rhombohedral BaRh2As (R-3m) by DFT (r2SCAN) -> basal-plane resistivity scaling figure of merit (ρ0λ) 16.52 10⁻¹⁶ Ω m²
trigonal NiCo2Si2 (P3m1) by DFT-PBEsol -> basal-plane resistivity scaling figure of merit (ρ0λ) 8.405 10⁻¹⁶ Ω m², bulk resistivity × MFP, c direction 16.81 10⁻¹⁶ Ω m², isotropic Poisson ratio (VRH) 0.322, longitudinal sound velocity vl (polycrystalline) 7.037 km/s, polycrystalline transverse sound velocity 3.604 km/s, Debye characteristic temperature from elastic data 532.2 K
Sc2CuSn (P4/mmm) by DFT (r2SCAN) -> basal-plane resistivity scaling figure of merit (ρ0λ) 12.78 10⁻¹⁶ Ω m², bulk resistivity × MFP, c direction 31.57 10⁻¹⁶ Ω m²
hexagonal LuZr3 (P-6m2) by DFT-PBEsol -> basal-plane resistivity scaling figure of merit (ρ0λ) 15.62 10⁻¹⁶ Ω m², isotropic Poisson ratio (VRH) 0.283, longitudinal sound velocity vl (polycrystalline) 4.187 km/s, polycrystalline transverse sound velocity 2.304 km/s, Debye characteristic temperature from elastic data 267.2 K
tetragonal TaAu2 (I4/mmm), on the lattice of HfAu2 by DFT-PBEsol -> basal-plane resistivity scaling figure of merit (ρ0λ) 10.54 10⁻¹⁶ Ω m², bulk resistivity × MFP, c direction 11.60 10⁻¹⁶ Ω m²
alpha-Ca, -1.5% uniaxial strain along [111] by DFT-PBEsol -> basal-plane resistivity scaling figure of merit (ρ0λ) 12.66 10⁻¹⁶ Ω m², bulk resistivity × MFP, c direction 12.90 10⁻¹⁶ Ω m², elastic strain energy 0.933 meV/atom, uniaxial stress (tension positive) -0.517 GPa
tetragonal LaMgAg (I4/mmm) by DFT-PBEsol -> basal-plane resistivity scaling figure of merit (ρ0λ) 15.26 10⁻¹⁶ Ω m², bulk resistivity × MFP, c direction 19.20 10⁻¹⁶ Ω m², isotropic Poisson ratio (VRH) 0.423, longitudinal sound velocity vl (polycrystalline) 3.141 km/s, polycrystalline transverse sound velocity 1.150 km/s, Debye characteristic temperature from elastic data 132.5 K
Ru5Ni (P-6m2) by DFT-PBEsol -> basal-plane resistivity scaling figure of merit (ρ0λ) 4.956 10⁻¹⁶ Ω m², bulk resistivity × MFP, c direction 7.089 10⁻¹⁶ Ω m², isotropic Poisson ratio (VRH) 0.269, longitudinal sound velocity vl (polycrystalline) 6.776 km/s, polycrystalline transverse sound velocity 3.812 km/s, Debye characteristic temperature from elastic data 537.9 K
tetragonal RuNiIr (I4mm) by r2SCAN+rVV10 -> basal-plane resistivity scaling figure of merit (ρ0λ) 4.233 10⁻¹⁶ Ω m², bulk resistivity × MFP, c direction 6.742 10⁻¹⁶ Ω m²
tetragonal ScAu2Sb (I4/mmm) by DFT (r2SCAN) -> basal-plane resistivity scaling figure of merit (ρ0λ) 16.08 10⁻¹⁶ Ω m², bulk resistivity × MFP, c direction 9.018 10⁻¹⁶ Ω m²
tetragonal SrLa2AlN (P4/mmm) by DFT-PBEsol -> basal-plane resistivity scaling figure of merit (ρ0λ) 24.30 10⁻¹⁶ Ω m², bulk resistivity × MFP, c direction 23.43 10⁻¹⁶ Ω m², isotropic Poisson ratio (VRH) 0.236, longitudinal sound velocity vl (polycrystalline) 4.690 km/s, polycrystalline transverse sound velocity 2.756 km/s, Debye characteristic temperature from elastic data 306.8 K
tetragonal TiPdIrAu (I-4m2) by DFT (r2SCAN) -> basal-plane resistivity scaling figure of merit (ρ0λ) 18.13 10⁻¹⁶ Ω m², bulk resistivity × MFP, c direction 9.547 10⁻¹⁶ Ω m²